SnO2 (P42/mnm) heavily doped with Se to 1.1×10²¹ cm⁻³ (2.08% substitution of O), periodic array of neutral dopants, at the undoped r2SCAN lattice, site symmetry m, no spin-orbit coupling | LAK on r2SCAN geometries (remark: not checked against measurements; another form is close in energy, and other methods may prefer it) | theoretical mean energy of the lowest impurity band in the gap (above the valence band edge) 0.23 eV | theoretical bottom of the lowest impurity band in the gap (above the valence band edge) 0.17 eV | theoretical top of the lowest impurity band in the gap (above the valence band edge) 0.31 eV | filling of the lowest impurity band in the gap 100 % | share on Se of the lowest impurity band in the gap 23 % | share on Se's neighbors of the lowest impurity band in the gap 10 %
SiC (polytype 3C, space group F-43m, dopant In, C-site dopant occupancy 6.25%, concentration 3.0×10²¹ cm⁻³), periodic neutral impurities, r2SCAN lattice of the undoped host, spin-orbit coupling neglected | LAK on r2SCAN geometries (remark: not checked against measurements; the valence band edge is ill-defined) | theoretical mean energy of the lowest impurity band in the gap (above the valence band edge) 1.23 eV | theoretical bottom of the lowest impurity band in the gap (above the valence band edge) 1.02 eV | theoretical top of the lowest impurity band in the gap (above the valence band edge) 1.71 eV | filling of the lowest impurity band in the gap 100 % | share on In of the lowest impurity band in the gap 31 % | share on In's neighbors of the lowest impurity band in the gap 27 %
germanium-doped 4H-SiC (P6_3mc) containing 1.3×10²¹ cm⁻³ of substitutional Ge_C (2.78% of that sublattice), dopants: neutral and periodic, site: quasi-cubic, neighbors: 4 Si, lattice: undoped r2SCAN, site symmetry: 3m, SOC: off | HSE06 on r2SCAN geometries (remark: not checked against measurements; another form is close in energy, and other methods may prefer it; the valence band edge is ill-defined) | theoretical mean energy of the lowest impurity band in the gap (above the valence band edge) 0.25 eV | theoretical bottom of the lowest impurity band in the gap (above the valence band edge) 0.09 eV | theoretical top of the lowest impurity band in the gap (above the valence band edge) 0.72 eV | filling of the lowest impurity band in the gap 100 % | share on Ge of the lowest impurity band in the gap 27 % | share on Ge's neighbors of the lowest impurity band in the gap 18 %